## acid hydrolysis of the Ga–Sb bond in the GaSb cluster model GaCl2(H2O)-SbH2 by aqueous H3O⁺, 3 further explicit waters, etchant at 1 mol/L, hydrolysis
r2SCAN-D4/SMD//B3LYP-D4 results
remark: this method missed its lab check; includes the metal's uptake of water; the metal may hold too few waters
ΔG of INT relative to isolated reactants at 25 °C (bond uncleaved, no new non-water ligand on the metal): 49.6 kJ/mol

## the aqueous cleavage of the Ge-O bond of Ge(OH)3-OH by F⁻, 3 further explicit waters, etchant at 1 mol/L, associative path
ωB97M-V/SMD//B3LYP-D4 results
remark: this method missed its lab check
Gibbs energy of the addition intermediate at 25 °C measured from the isolated reactants: 9.3 kJ/mol
free energy at 25 °C of the transition state TS2 for Ge–O cleavage with 2-fold H transfer relative to the reactants at infinite separation: 70.7 kJ/mol
relative free energy of the product complex (PC) at 25 °C, with the sum of the isolated reactants set to zero: 45.1 kJ/mol

## aqueous cleavage of the Zn-O bond of Zn(OH)(H2O)2-OZn(OH)(H2O)2 (a cluster model of an oxide of In, Ga, Zn or Sn, such as IGZO or ITO) by H2O2 (keeping its O-O bond), 3 further explicit waters, etchant at 1 mol/L, a path on which the metal first binds the new group
PBE0-D3(BJ)/SMD//B3LYP-D4 results
remark: this method missed its lab check; includes the metal's uptake of water; the metal may hold too few waters; forms with a further bridge, which can be much lower, were left out
Gibbs free energy of the intermediate (bond intact, new non-water ligand on the metal) relative to the separated reactants at 25 °C: -2.8 kJ/mol
relative free energy of the product complex (PC) at 25 °C, with the sum of the isolated reactants set to zero: 11.1 kJ/mol

## Ge-H cleavage in GeH(GeH3)F-H by F⁻ (Ge cluster model, aqueous), 3 further explicit waters, etchant at 1 mol/L, associative path
r2SCAN-D4/SMD//B3LYP-D4 results
remark: this method missed its lab check
Gibbs energy of the addition intermediate at 25 °C measured from the isolated reactants: 18.0 kJ/mol
relative free energy of the product complex (PC) at 25 °C, with the sum of the isolated reactants set to zero: -5.4 kJ/mol